First-principles data

ordered Mg$_2$Ge$_{0.5}$Si$_{0.5}$ [P4/mmm] by HSE06 + SOC → undoped electrical conductivity over relaxation time along the a axis at 300 K 0.00068 ×10¹⁸ per Ω m s, undoped electrical conductivity over relaxation time along the a axis at 600 K 0.11 ×10¹⁸ per Ω m s, undoped electrical conductivity over relaxation time along the a axis at 900 K 0.83 ×10¹⁸ per Ω m s, ratio of c-axis electrical conductivity to relaxation time at 300 K without doping 0.00089 ×10¹⁸ per Ω m s, ratio of c-axis electrical conductivity to relaxation time at 600 K without doping 0.13 ×10¹⁸ per Ω m s, ratio of c-axis electrical conductivity to relaxation time at 900 K without doping 0.89 ×10¹⁸ per Ω m s
epsilon-NbN by r2SCAN → minimum Nb–N interatomic distance 2.19 angstrom
calcium magnesium titanium oxide CaMgTi$_2$O$_6$ [R3] by r2SCAN → electron Fröhlich coupling constant 5.58, average LO phonon energy 84 meV
lanthanum tantalum oxide La$_3$TaO$_7$ [P-1], holes in the valence band by r2SCAN + SOC (remark: The holes are so heavy that they may hop rather than move in bands, which the calculation assumes) → thermopower at 900 K for a doping level of 1e+18 cm⁻³ 856 μV/K, thermopower at 900 K for a doping level of 1e+19 cm⁻³ 658 μV/K, thermopower at 900 K for a doping level of 1e+20 cm⁻³ 460 μV/K, thermopower at 900 K for a doping level of 1e+21 cm⁻³ 261 μV/K
Zr2Pt2AlBi [I-42d, No. 122], T = 300 K by r2SCAN → lattice heat conductivity 9.9 W/m·K, monoisotopic lattice thermal conductivity 9.9 W/m·K, lattice thermal conductivity κ$_L$ for 100 nm grains 4.4 W/m·K, lattice contribution to the thermal diffusivity 5.4 mm²/s, C$_V$/V 1.82 MJ/(m³ K), heat-capacity-weighted mean anharmonic linewidth relative to frequency (%) 0.63
nickel niobium oxide NiNbO$_4$ [I4$_1$md] by r2SCAN+U and HSE06 (remark: signs depend on the cell's orientation) → piezoelectric tensor component e$_{15}$ 0.68 C/m2, piezoelectric tensor component e$_{31}$ 0.91 C/m2, piezoelectric tensor component e$_{33}$ 1.15 C/m2
KBe$_2$B$_3$O$_7$ [C2/c] by r2SCAN → calculated minimum direct energy gap 6.36 eV
BeHgTe2 [I-42d] by r2SCAN+rVV10 → square root of the per-axis mean-square displacement (MSD) of Hg at 298 K 0.149 angstrom, square root of the per-axis mean-square displacement (MSD) of Be at 298 K 0.116 angstrom, square root of the per-axis mean-square displacement (MSD) of Te at 298 K 0.106 angstrom
RuO$_2$F [Pnna], at a temperature of 600 K by r2SCAN → lattice thermal conductivity along the a axis 7.0 W/m·K, κ$_L$ along b 3.2 W/m·K, phonon thermal conductivity parallel to c 3.7 W/m·K
ZnBeTe2 [P-4m2], at 300 K by r2SCAN+rVV10 → phonon frequency below which 50% of the heat is carried for a grain size of 100 nm 70 cm-1, phonon frequency below which 90% of the heat is carried for a grain size of 100 nm 113 cm-1
Cs$_2$HAsO$_4$·2H$_2$O [P2$_1$/c] by r2SCAN → square root of the per-axis mean-square displacement (MSD) of Cs at 0 K 0.051 angstrom, square root of the per-axis mean-square displacement (MSD) of H at 0 K 0.134 angstrom, square root of the per-axis mean-square displacement (MSD) of As at 0 K 0.045 angstrom, square root of the per-axis mean-square displacement (MSD) of O at 0 K 0.078 angstrom
Zn$_4$OS$_3$ [P-43m] by r2SCAN + SOC → intrinsic thermopower at 900 K -518 μV/K
LiTaO3 [Cmcm] by HSE06 → high-frequency dielectric constant 4.54, refraction index 2.13, linear birefringence 0.033, below-gap reflectance 0.131, electronic polarizability α$_e$ 7.00 Å³ per formula unit [experiment: LiTaO3 (R3c): electronic permittivity = 4.73 (single crystal, at 500 nm, in the basal plane, square of index near 500 nm, not long-wavelength limit), refractive index = 2.175 (single crystal, at 589 nm), size of the birefringence = 0.002 (stoichiometric composition)]
sodium bromate [P213, No. 198], free carriers (electrons) by r2SCAN + SOC → thermopower at 900 K for a doping level of 1e+18 cm⁻³ -847 μV/K, thermopower at 900 K for a doping level of 1e+19 cm⁻³ -649 μV/K, thermopower at 900 K for a doping level of 1e+20 cm⁻³ -450 μV/K, thermopower at 900 K for a doping level of 1e+21 cm⁻³ -252 μV/K
γ-MnO$_2$ [C2/m] by r2SCAN+U → mean on-site force constant Φ$_{ii}$ of Mn 446 N/m, mean on-site force constant Φ$_{ii}$ of O 263 N/m
barium platinum sulfide Ba$_3$PtS$_2$ [Immm] by r2SCAN and r2SCAN+rVV10 → static dielectric constant ε$_0$ 14.2
barium calcium aluminum phosphide Ba$_2$CaAl$_2$P$_4$ [C2/m] by r2SCAN+rVV10 and r2SCAN → average LO phonon energy 33 meV
TiGeO4 [P21/c], electrons by r2SCAN + SOC → peak thermoelectric power factor per relaxation time at 300 K for a thermopower magnitude of 100 μV/K or more 5.9 ×10¹⁰ W/(m K² s)
NaCl-type DyAs, holes in the valence band by r2SCAN + SOC (remark: The undoped crystal's own electrons and holes change the coefficient by 10 μV/K or more up to 10²⁰ per cm³ at 300 K, up to 10²¹ at 600 K and up to 10²¹ at 900 K, and the second set's often at heavier doping and lower temperature too. Those values, of which some even have their sign reversed, hang on the overlap, and on giving electrons and holes the same relaxation time. r2SCAN can close a real gap. In the DFT code and without spin-orbit coupling, HSE06 gives these bands no gap) → thermopower at 900 K for a doping level of 1e+18 cm⁻³ -19 μV/K, thermopower at 900 K for a doping level of 1e+19 cm⁻³ -18 μV/K, thermopower at 900 K for a doping level of 1e+20 cm⁻³ -15 μV/K, thermopower at 900 K for a doping level of 1e+21 cm⁻³ 29 μV/K
AgCrSnS4 [Imma] by r2SCAN → average volume per atom 20.6 Å^3/atom
D023 TiAl3 [I4/mmm] by r2SCAN → Eliashberg coupling constant λ 0.15, partial λ of the lowest three phonon branches relative to λ$_{tot}$ 13 %, superconducting transition temperature 0.00 K, anisotropic superconducting transition temperature 0.00 K, γ (with electron-phonon mass enhancement) 3.4 mJ/(K² mol of formula units), N_↑(E$_F$) + N_↓(E$_F$) 0.31 per eV per atom
yttrium titanium oxide Y$_2$Ti$_4$O$_{11}$ [C2/c] by r2SCAN → mean on-site force constant Φ$_{ii}$ of Y 186 N/m, mean on-site force constant Φ$_{ii}$ of Ti 399 N/m, mean on-site force constant Φ$_{ii}$ of O 216 N/m
B-Ta$_2$O$_5$ [C2/c], holes in the valence band by HSE06 + SOC → thermopower at 600 K for a doping level of 1e+18 cm⁻³ 764 μV/K, thermopower at 600 K for a doping level of 1e+19 cm⁻³ 565 μV/K, thermopower at 600 K for a doping level of 1e+20 cm⁻³ 368 μV/K, thermopower at 600 K for a doping level of 1e+21 cm⁻³ 178 μV/K
barium strontium rhodium oxide BaSrRhO$_3$ [C2/m], at a temperature of 600 K by r2SCAN → third-order anharmonic force in classically sampled thermal configurations as a percent of the harmonic force 25, four-phonon scattering as a percentage of all scattering of heat-carrying phonons 11, percentage of lattice thermal conductivity from wave-like tunnelling 11
holmium scandium oxide HoScO$_3$ [Pnma] by r2SCAN → rms displacement of Ho along the a axis at 298 K 0.061 angstrom, r.m.s. amplitude of vibration of holmium parallel to the b axis at 298 K 0.083 angstrom, u$_{rms}$ of Ho along c at 298 K 0.070 angstrom, rms displacement of Sc along the a axis at 298 K 0.061 angstrom, r.m.s. amplitude of vibration of scandium parallel to the b axis at 298 K 0.064 angstrom, u$_{rms}$ of Sc along c at 298 K 0.063 angstrom
AgSb$_2$TeSe$_3$ [R-3m] by r2SCAN+rVV10 → phonon contribution to the Helmholtz free energy (T = 50 K) 17 meV per atom, phonon contribution to the Helmholtz free energy (T = 100 K) 8 meV per atom, phonon contribution to the Helmholtz free energy (T = 200 K) -24 meV per atom, phonon contribution to the Helmholtz free energy (T = 298 K) -67 meV per atom, phonon contribution to the Helmholtz free energy (T = 600 K) -245 meV per atom, phonon contribution to the Helmholtz free energy (T = 1000 K) -541 meV per atom
actinium bromide AcBr$_3$ [P6$_3$/m], CB electrons by r2SCAN + SOC → thermopower at 900 K for a doping level of 1e+18 cm⁻³ -608 μV/K, thermopower at 900 K for a doping level of 1e+19 cm⁻³ -410 μV/K, thermopower at 900 K for a doping level of 1e+20 cm⁻³ -221 μV/K, thermopower at 900 K for a doping level of 1e+21 cm⁻³ -88 μV/K
MgBeSi$_2$P$_4$ [I-4], CB electrons by HSE06 + SOC → thermopower at 300 K for a doping level of 1e+18 cm⁻³ -371 μV/K, thermopower at 300 K for a doping level of 1e+19 cm⁻³ -184 μV/K, thermopower at 300 K for a doping level of 1e+20 cm⁻³ -76 μV/K, thermopower at 300 K for a doping level of 1e+21 cm⁻³ -34 μV/K
ordered Mg$_{0.2}$Cd$_{0.8}$S [I-4], holes in the valence band by r2SCAN + SOC → thermopower at 300 K for a doping level of 1e+18 cm⁻³ 617 μV/K, thermopower at 300 K for a doping level of 1e+19 cm⁻³ 420 μV/K, thermopower at 300 K for a doping level of 1e+20 cm⁻³ 233 μV/K, thermopower at 300 K for a doping level of 1e+21 cm⁻³ 83 μV/K
NaZr2(PO4)3 [R-3c] by r2SCAN → maximum polar LO phonon wavenumber 1239 cm-1
SrIn$_2$ intermetallic [P6$_3$/mmc] by r2SCAN → intrinsic resistivity at 300 K 43.0 μΩ cm
Ag$_2$GeS$_3$ [Cmc2$_1$], holes in the valence band by HSE06 + SOC → thermopower at 600 K for a doping level of 1e+18 cm⁻³ 649 μV/K, thermopower at 600 K for a doping level of 1e+19 cm⁻³ 451 μV/K, thermopower at 600 K for a doping level of 1e+20 cm⁻³ 258 μV/K, thermopower at 600 K for a doping level of 1e+21 cm⁻³ 110 μV/K